Computed values

Calculations on InAl2As3 (space group I-4m2) with PET-OMAD-S (machine-learned potential) yield a bulk modulus B0 of 63 GPa.
With GGA-PBEsol, we obtain for cubic Ba₂SnSbO₆ (space group #225) a bulk modulus B0 of 144 GPa.
Calculations on triclinic Sr₂Al₂Si₂PN₅ (space group #1) with GGA-PBEsol yield a bulk modulus B0 of 136 GPa.
Calculations on monoclinic TiAlTa₂C₄ (space group #10) with GGA-PBEsol yield a bulk modulus B0 of 283 GPa.